Calculated properties

When randomly distributed C_N substitutional defects in cubic zirconium mononitride (Fm-3m) (N-site fraction 12%, overall site fraction 5.8/100) is calculated with PBEsol, the typical distance from C to the nearest C is 3.24 Å, the typical distance from C to the nearest N is 3.22 Å, the typical distance from C to the nearest Zr is 2.27 Å, the typical distance from N to the nearest N is 3.21 Å, the typical distance from N to the nearest Zr is 2.28 Å and the typical distance from Zr to the nearest Zr is 3.21 Å.

We ran r2SCAN (VASP) on Re_Ru at the (111) intrinsic stacking fault in cubic ruthenium metal (Fm-3m) (remark: not checked against measurements) and found that its segregation energy (on the site nearest the fault plane, negative if bound) is -0.048 eV.